First-principles data

cubic tungsten lead oxide WPbO₄ (P2₁3), Bi-for-W substitution, 1/4 substitution by DFT (LDA) (remark: doubtful) -> net spin magnetic moment per cell 0.357 μB, maximum spin magnetic moment on a single atom 0.072 μB